PBE run on trigonal C3GeSi4 [P3m1] finished: enthalpy of formation = 0.0 eV per atom